Calculated properties

When a C atom (in C5HF6O2, which has no bond to the surface; bonded to 3 F and C; one of 2 alike) of reacted hexafluoroacetylacetone (enol) (split into C5HF6O2 (with no bond to the surface) and H (on O)) on GaN(0001), with OH on three in four of the top Ga atoms and H2O on the rest (coverage 0.95 per nm²) is calculated with r2SCAN+rVV10 (remark: the slab has an unscreened polarization field; the surface is metastable, as it has a lower form; other products may be lower), the smallest bonded C–F distance is 1.34 Å, the longest C–F bond is 1.36 Å, the internuclear distance of the carbon-carbon bond is 1.54 Å and the height relative to the topmost heavy atom of the surface before adsorption is 3.4 Å.
When a C atom (in CF2; bonded to 2 F, and to 2 Ta of the surface) of reacted CF3 (split into CF2 (on Ta) and F (on Ta)) on distorted form of the adsorbate-free c-TaN(100) surface (adsorption density 0.65 nm⁻²) is calculated with r2SCAN+rVV10 (remark: the thin slab distorts; the surface is metastable, as it has a lower form; other products may be lower), the smallest bonded C–F distance is 1.38 Å, the longest C–F bond is 1.39 Å, the C(adsorbate)-Ta(surface) bond distance is 2.25 Å and the height relative to the topmost heavy atom of the surface before adsorption is 1.4 Å.
We ran r2SCAN+rVV10 on a C atom (bonded to 3 F and C) of intact adsorbed CF3COOH on bare Co(0001) (coverage 1.19 per nm²) and found that its smallest bonded C–F distance is 1.34 Å, its longest C–F bond is 1.35 Å, its internuclear distance of the carbon-carbon bond is 1.52 Å and its height relative to the topmost heavy atom of the surface before adsorption is 3.1 Å.